HSE06 gives CaAgTeF (space group P4/nmm, no. 129) (+1% uniaxial strain along [001]) a lattice parameter along the a axis of 4.162 Å, a unit-cell edge length c of 9.752 Å, a density ρ of 5.791 g/cc, a mean nearest-neighbor separation of 2.660 Å, a min. Ca–1NN distance of 2.417 Å and a longest Ca bond length in the first coordination shell of 2.417 Å.